According to SCAN+rVV10, a neutral missing As atom (VAs) in InAl3As2Sb2 [Cmm2, no. 35] (calculated in a cell of 32 atoms) (remark: doubtful: the moment doesn't fit the electron count, so bands are partly filled on this k-mesh) has a M_tot per cell of 0.778 μB and a maximum atom-resolved spin moment of 0.053 μB. According to DD-r2SCANH, N replacing S (NS) (site 1 of 6) in MgCd2S3 [P3m1, no. 156] (1 out of 18) (remark: doubtful) has a M_tot per cell of 0.499 μB and a maximum atom-resolved spin moment of 0.201 μB.